scalar-relativistic ωB97M-V run on isolated system of one neutral bromine atom and one neutral rhodium atom, lowest potential curve found, separated-atom asymptote set to zero (remark: not checked against measurements) finished: interaction energy ΔE_int at 0.9 Å = 289.3 eV, interaction energy ΔE_int at 1 Å = 179.0 eV, interaction energy ΔE_int at 1.1 Å = 110.8 eV, interaction energy ΔE_int at 1.2 Å = 68.64 eV, interaction energy ΔE_int at 1.3 Å = 42.29 eV, interaction energy ΔE_int at 1.4 Å = 25.68 eV
scalar-relativistic MP2 run on an isolated pair of neutral Ge and Rb atoms, lowest electronic state found, relative to the separate atoms (remark: not checked against measurements) finished: interaction energy ΔE_int at 2.6 Å = -0.786 eV
scalar-relativistic MP2 run on an isolated pair of neutral S and Pd atoms, lowest electronic state found, relative to the separate atoms (remark: not checked against measurements) finished: interaction energy ΔE_int at 0.25 Å = 7921.4 eV, interaction energy ΔE_int at 0.3 Å = 5255.4 eV, interaction energy ΔE_int at 0.35 Å = 3653.4 eV, interaction energy ΔE_int at 0.4 Å = 2552.3 eV, interaction energy ΔE_int at 0.45 Å = 1825.3 eV, interaction energy ΔE_int at 0.5 Å = 1341.1 eV
scalar-relativistic MP2 run on isolated system of one neutral helium atom and one neutral neon atom, lowest potential curve found, separated-atom asymptote set to zero (remark: the same calculation in r2SCAN missed its lab check on noble gases' repulsion below 80 eV) finished: interaction energy ΔE_int at 2 Å = 0.126 eV, interaction energy ΔE_int at 2.2 Å = 0.047 eV, interaction energy ΔE_int at 2.4 Å = 0.016 eV
scalar-relativistic r²SCAN run on isolated system of one neutral arsenic atom and one neutral xenon atom, lowest potential curve found, separated-atom asymptote set to zero (remark: not checked against measurements) finished: interaction energy ΔE_int at 0.7 Å = 873.4 eV, interaction energy ΔE_int at 0.8 Å = 533.0 eV, interaction energy ΔE_int at 0.9 Å = 331.6 eV, interaction energy ΔE_int at 1 Å = 214.4 eV, interaction energy ΔE_int at 1.1 Å = 143.6 eV, interaction energy ΔE_int at 1.2 Å = 98.47 eV
scalar-relativistic r²SCAN run on an isolated pair of neutral Ga and Bi atoms, lowest electronic state found, relative to the separate atoms (remark: not checked against measurements; lacks spin-orbit coupling, which matters here) finished: interaction energy ΔE_int at 1.1 Å = 133.9 eV, interaction energy ΔE_int at 1.2 Å = 84.53 eV, interaction energy ΔE_int at 1.3 Å = 53.92 eV, interaction energy ΔE_int at 1.4 Å = 34.55 eV, interaction energy ΔE_int at 1.5 Å = 22.05 eV, interaction energy ΔE_int at 1.6 Å = 13.89 eV
scalar-relativistic MP2 run on isolated system of one neutral rhenium atom and one neutral lead atom, lowest potential curve found, separated-atom asymptote set to zero (remark: not checked against measurements) finished: interaction energy ΔE_int at 0.45 Å = 8066.3 eV, interaction energy ΔE_int at 1 Å = 358.6 eV, interaction energy ΔE_int at 1.1 Å = 230.6 eV
scalar-relativistic ωB97M-V run on an isolated pair of neutral He and I atoms, lowest electronic state found, relative to the separate atoms (remark: not checked against measurements) finished: interaction energy ΔE_int at 0.1 Å = 7090.5 eV, interaction energy ΔE_int at 0.125 Å = 4905.8 eV, interaction energy ΔE_int at 0.15 Å = 3590.0 eV, interaction energy ΔE_int at 0.2 Å = 2148.9 eV, interaction energy ΔE_int at 0.25 Å = 1384.0 eV, interaction energy ΔE_int at 0.3 Å = 925.7 eV
scalar-relativistic CCSD(T) run on isolated system of one neutral niobium atom and one neutral ruthenium atom, lowest potential curve found, separated-atom asymptote set to zero (remark: not checked against measurements) finished: interaction energy ΔE_int at 1 Å = 177.3 eV, interaction energy ΔE_int at 1.1 Å = 103.6 eV, interaction energy ΔE_int at 1.2 Å = 59.56 eV, interaction energy ΔE_int at 1.3 Å = 32.66 eV, interaction energy ΔE_int at 1.4 Å = 16.55 eV, interaction energy ΔE_int at 1.5 Å = 6.292 eV
scalar-relativistic ωB97M-V run on isolated system of one neutral silicon atom and one neutral silver atom, lowest potential curve found, separated-atom asymptote set to zero (remark: not checked against measurements) finished: interaction energy ΔE_int at 0.2 Å = 11686.7 eV, interaction energy ΔE_int at 0.25 Å = 7176.8 eV, interaction energy ΔE_int at 0.3 Å = 4747.0 eV, interaction energy ΔE_int at 0.35 Å = 3308.9 eV, interaction energy ΔE_int at 0.4 Å = 2338.1 eV, interaction energy ΔE_int at 0.45 Å = 1673.8 eV
scalar-relativistic PBE0 run on isolated system of one neutral strontium atom and one neutral iridium atom, lowest potential curve found, separated-atom asymptote set to zero (remark: not checked against measurements; lacks spin-orbit coupling, which matters here) finished: interaction energy ΔE_int at 1.8 Å = 1.562 eV, interaction energy ΔE_int at 2 Å = -1.100 eV, interaction energy ΔE_int at 2.2 Å = -2.208 eV
scalar-relativistic Hartree-Fock run on isolated system of one neutral sodium atom and one neutral rubidium atom, lowest potential curve found, separated-atom asymptote set to zero (remark: not checked against measurements) finished: interaction energy ΔE_int at 1.8 Å = 6.202 eV, interaction energy ΔE_int at 2 Å = 3.607 eV, interaction energy ΔE_int at 2.2 Å = 2.260 eV, interaction energy ΔE_int at 2.4 Å = 1.493 eV, interaction energy ΔE_int at 2.6 Å = 1.004 eV, interaction energy ΔE_int at 2.8 Å = 0.663 eV
scalar-relativistic CCSD(T) run on isolated system of one neutral boron atom and one neutral aluminum atom, lowest potential curve found, separated-atom asymptote set to zero (remark: not checked against measurements) finished: interaction energy ΔE_int at 1.3 Å = 7.287 eV, interaction energy ΔE_int at 1.4 Å = 4.002 eV, interaction energy ΔE_int at 1.5 Å = 1.721 eV, interaction energy ΔE_int at 1.6 Å = 0.201 eV, interaction energy ΔE_int at 1.8 Å = -1.338 eV
scalar-relativistic MP2 run on isolated system of one neutral titanium atom and one neutral iron atom, lowest potential curve found, separated-atom asymptote set to zero (remark: not checked against measurements; far from CCSD(T), as second order isn't enough) finished: interaction energy ΔE_int at 1 Å = 43.20 eV, interaction energy ΔE_int at 1.1 Å = 19.08 eV, interaction energy ΔE_int at 1.2 Å = 4.166 eV
scalar-relativistic ωB97M-V run on isolated system of one neutral sulfur atom and one neutral bromine atom, lowest potential curve found, separated-atom asymptote set to zero (remark: not checked against measurements) finished: interaction energy ΔE_int at 1.1 Å = 69.25 eV, interaction energy ΔE_int at 1.2 Å = 43.96 eV, interaction energy ΔE_int at 1.3 Å = 26.93 eV, interaction energy ΔE_int at 1.4 Å = 15.69 eV, interaction energy ΔE_int at 1.5 Å = 8.383 eV, interaction energy ΔE_int at 1.6 Å = 3.714 eV
scalar-relativistic CCSD(T) run on isolated system of one neutral vanadium atom and one neutral lutetium atom, lowest potential curve found, separated-atom asymptote set to zero (remark: not checked against measurements) finished: interaction energy ΔE_int at 0.8 Å = 353.8 eV, interaction energy ΔE_int at 0.9 Å = 205.5 eV, interaction energy ΔE_int at 1 Å = 123.1 eV, interaction energy ΔE_int at 1.1 Å = 75.80 eV, interaction energy ΔE_int at 1.2 Å = 47.42 eV, interaction energy ΔE_int at 1.3 Å = 29.30 eV
scalar-relativistic r²SCAN run on an isolated pair of neutral Cr and Te atoms, lowest electronic state found, relative to the separate atoms (remark: not checked against measurements) finished: interaction energy ΔE_int at 1.3 Å = 47.89 eV, interaction energy ΔE_int at 1.4 Å = 31.32 eV, interaction energy ΔE_int at 1.5 Å = 20.52 eV, interaction energy ΔE_int at 1.6 Å = 12.81 eV, interaction energy ΔE_int at 1.8 Å = 3.811 eV, interaction energy ΔE_int at 2 Å = -0.228 eV
scalar-relativistic PBE0 run on isolated system of one neutral germanium atom and one neutral lutetium atom, lowest potential curve found, separated-atom asymptote set to zero (remark: not checked against measurements) finished: interaction energy ΔE_int at 2.4 Å = -2.194 eV
scalar-relativistic LDA run on isolated system of one neutral titanium atom and one neutral chromium atom, lowest potential curve found, separated-atom asymptote set to zero (remark: not checked against measurements) finished: interaction energy ΔE_int at 1.1 Å = 25.67 eV, interaction energy ΔE_int at 1.2 Å = 12.03 eV, interaction energy ΔE_int at 1.3 Å = 4.072 eV, interaction energy ΔE_int at 1.4 Å = -0.322 eV, interaction energy ΔE_int at 1.5 Å = -2.617 eV, interaction energy ΔE_int at 1.6 Å = -3.460 eV
scalar-relativistic r²SCAN run on isolated system of one neutral niobium atom and one neutral technetium atom, lowest potential curve found, separated-atom asymptote set to zero (remark: not checked against measurements) finished: interaction energy ΔE_int at 0.3 Å = 10523.3 eV, interaction energy ΔE_int at 0.35 Å = 7154.5 eV, interaction energy ΔE_int at 0.4 Å = 5077.3 eV, interaction energy ΔE_int at 0.45 Å = 3559.2 eV, interaction energy ΔE_int at 0.5 Å = 2561.5 eV, interaction energy ΔE_int at 0.6 Å = 1439.7 eV
scalar-relativistic Hartree-Fock run on isolated system of one neutral gallium atom and one neutral technetium atom, lowest potential curve found, separated-atom asymptote set to zero (remark: not checked against measurements) finished: interaction energy ΔE_int at 0.7 Å = 607.8 eV, interaction energy ΔE_int at 0.8 Å = 363.4 eV, interaction energy ΔE_int at 0.9 Å = 228.4 eV, interaction energy ΔE_int at 1 Å = 147.4 eV, interaction energy ΔE_int at 1.1 Å = 96.40 eV, interaction energy ΔE_int at 1.2 Å = 63.98 eV
scalar-relativistic Hartree-Fock run on isolated system of one neutral zinc atom and one neutral antimony atom, lowest potential curve found, separated-atom asymptote set to zero (remark: not checked against measurements) finished: interaction energy ΔE_int at 0.3 Å = 9384.5 eV, interaction energy ΔE_int at 0.35 Å = 6299.5 eV, interaction energy ΔE_int at 0.4 Å = 4432.6 eV, interaction energy ΔE_int at 0.45 Å = 3157.9 eV, interaction energy ΔE_int at 0.5 Å = 2246.2 eV, interaction energy ΔE_int at 0.6 Å = 1219.5 eV
scalar-relativistic PBE0 run on isolated system of one neutral technetium atom and one neutral lead atom, lowest potential curve found, separated-atom asymptote set to zero (remark: not checked against measurements; lacks spin-orbit coupling, which matters here) finished: interaction energy ΔE_int at 1.8 Å = 9.248 eV, interaction energy ΔE_int at 2 Å = 2.126 eV, interaction energy ΔE_int at 2.2 Å = -1.014 eV, interaction energy ΔE_int at 2.4 Å = -2.185 eV
scalar-relativistic CCSD(T) run on an isolated pair of neutral Li and I atoms, lowest electronic state found, relative to the separate atoms (remark: not checked against measurements; less sure, as one determinant describes the pair poorly) finished: interaction energy ΔE_int at 0.125 Å = 7310.0 eV
scalar-relativistic CCSD(T) run on isolated system of one neutral aluminum atom and one neutral cadmium atom, lowest potential curve found, separated-atom asymptote set to zero (remark: not checked against measurements) finished: interaction energy ΔE_int at 1.8 Å = 4.590 eV, interaction energy ΔE_int at 2 Å = 2.010 eV, interaction energy ΔE_int at 2.2 Å = 0.718 eV, interaction energy ΔE_int at 2.4 Å = 0.107 eV, interaction energy ΔE_int at 2.6 Å = -0.148 eV
scalar-relativistic PBE0 run on an isolated pair of neutral Ta and Re atoms, lowest electronic state found, relative to the separate atoms (remark: not checked against measurements; lacks spin-orbit coupling, which matters here) finished: interaction energy ΔE_int at 1.8 Å = -1.819 eV, interaction energy ΔE_int at 2 Å = -3.518 eV
scalar-relativistic MP2 run on isolated system of one neutral gallium atom and one neutral iodine atom, lowest potential curve found, separated-atom asymptote set to zero (remark: not checked against measurements) finished: interaction energy ΔE_int at 2.2 Å = -3.082 eV
scalar-relativistic PBE0 run on isolated system of one neutral boron atom and one neutral potassium atom, lowest potential curve found, separated-atom asymptote set to zero (remark: not checked against measurements) finished: interaction energy ΔE_int at 0.07 Å = 12160.6 eV, interaction energy ΔE_int at 0.1 Å = 7204.4 eV, interaction energy ΔE_int at 0.125 Å = 5078.3 eV, interaction energy ΔE_int at 0.15 Å = 3771.4 eV, interaction energy ΔE_int at 0.2 Å = 2288.2 eV, interaction energy ΔE_int at 0.25 Å = 1480.4 eV
scalar-relativistic LDA run on isolated system of one neutral magnesium atom and one neutral arsenic atom, lowest potential curve found, separated-atom asymptote set to zero (remark: not checked against measurements) finished: interaction energy ΔE_int at 1.8 Å = 1.895 eV, interaction energy ΔE_int at 2 Å = -0.131 eV, interaction energy ΔE_int at 2.2 Å = -0.912 eV, interaction energy ΔE_int at 2.4 Å = -1.048 eV
scalar-relativistic ωB97M-V run on isolated system of one neutral strontium atom and one neutral thallium atom, lowest potential curve found, separated-atom asymptote set to zero (remark: not checked against measurements; lacks spin-orbit coupling, which matters here) finished: interaction energy ΔE_int at 1.1 Å = 179.5 eV, interaction energy ΔE_int at 1.2 Å = 120.0 eV, interaction energy ΔE_int at 1.3 Å = 81.85 eV, interaction energy ΔE_int at 1.4 Å = 56.74 eV, interaction energy ΔE_int at 1.5 Å = 39.87 eV, interaction energy ΔE_int at 1.6 Å = 28.35 eV
scalar-relativistic MP2 run on isolated system of one neutral titanium atom and one neutral palladium atom, lowest potential curve found, separated-atom asymptote set to zero (remark: not checked against measurements) finished: interaction energy ΔE_int at 1.3 Å = 23.20 eV, interaction energy ΔE_int at 1.5 Å = 5.761 eV, interaction energy ΔE_int at 1.6 Å = 1.925 eV, interaction energy ΔE_int at 1.8 Å = -1.462 eV
scalar-relativistic ωB97M-V run on isolated system of one neutral hydrogen atom and one neutral cesium atom, lowest potential curve found, separated-atom asymptote set to zero (remark: not checked against measurements) finished: interaction energy ΔE_int at 0.6 Å = 91.13 eV, interaction energy ΔE_int at 0.7 Å = 58.16 eV, interaction energy ΔE_int at 0.8 Å = 37.72 eV, interaction energy ΔE_int at 0.9 Å = 24.95 eV, interaction energy ΔE_int at 1 Å = 16.91 eV, interaction energy ΔE_int at 1.1 Å = 11.69 eV